Calculated properties

According to HSE06 on r2SCAN geometries, a Zn atom (bonded to 4 O; 3.73 Å from the defect) at an O vacancy holding one H (charge -1; as H on metal; the missing O was bonded to 4 Zn; nearest metals Zn at 1.6 Å, Zn at 1.7 Å, Zn at 1.7 Å, Zn at 2.2 Å and Zn at 3.5 Å) in a-Ga-Zn-O (cation ratio Ga:Zn = 1:5) (remark: such values missed their lab check; a learned potential made the glass; metals trap two of the electrons, and in HSE06 such forms are almost never as stable as charge +1) has a quadrupole coupling C_Q of ⁶⁷Zn of 17.1 MHz.

At the LAK on r2SCAN geometries level, a Zn atom (bonded to 4 O; 3.63 Å from the defect) at an O vacancy holding two H (charge +2; as one H on metal and a hydroxyl; the missing O was bonded to 2 Ga and 1 Zn; nearest metals Ga at 1.9 Å, Ga at 1.9 Å, Ga at 2.9 Å, Zn at 3.0 Å and Zn at 3.3 Å) in a-Ga-Zn-O (cation ratio Ga:Zn = 1:2) (remark: such values missed their lab check; a learned potential made the glass) shows a quadrupole coupling C_Q of ⁶⁷Zn of 31.8 MHz.

At the HSE06 on r2SCAN geometries level, a Zn atom (bonded to 4 O and 1 H; to 4 O without the defect; 1.87 Å from the defect) at an O vacancy holding one H (charge -1; as H on metal; the missing O was bonded to 2 Ga and 1 Zn; nearest metals Ga at 1.7 Å, Zn at 1.9 Å, Ga at 2.5 Å, Zn at 3.2 Å and Ga at 3.3 Å) in amorphous In-Ga-Zn-O (In:Ga:Zn = 1:3:6) (remark: such values missed their lab check; a learned potential made the glass; it may ionize in a larger cell; metals trap two of the electrons, and in HSE06 such forms are almost never as stable as charge +1) shows a quadrupole coupling C_Q of ⁶⁷Zn of -26.0 MHz.

According to LAK on r2SCAN geometries, a Zn atom (bonded to 4 O; 2.27 Å from the defect) at interstitial H (charge -1; as a hydroxyl; nearest metals Zn at 2.3 Å, Zn at 2.3 Å, Zn at 2.5 Å, Zn at 2.5 Å and In at 2.6 Å) in a-In-Zn-O (cation ratio In:Zn = 1:5) (remark: such values missed their lab check; a learned potential made the glass; it may ionize in a larger cell; metals trap two of the electrons, and in HSE06 such forms are almost never as stable as charge +1) has a quadrupole coupling C_Q of ⁶⁷Zn of -6.2 MHz.

According to r²SCAN, a Zn atom (bonded to 3 O; to 4 O without the defect; 2.60 Å from the defect) at interstitial H (charge +1; as a hydroxyl; nearest metals In at 2.5 Å, Zn at 2.6 Å, In at 2.6 Å, Zn at 2.7 Å and Zn at 2.8 Å) in amorphous In-Ga-Zn-O (In:Ga:Zn = 2:1:3) (remark: such values missed their lab check; a learned potential made the glass) has a quadrupole coupling C_Q of ⁶⁷Zn of 48.5 MHz and a field-gradient asymmetry η of 0.13.

According to HSE06 on r2SCAN geometries, a Zn atom (bonded to 4 O at 1.94 to 2.03 Å) in a-In-Zn-O (cation ratio In:Zn = 1:2) (no defects, quench #6) (remark: such values missed their lab check; a learned potential made the glass) has a quadrupole coupling C_Q of ⁶⁷Zn of 16.2 MHz.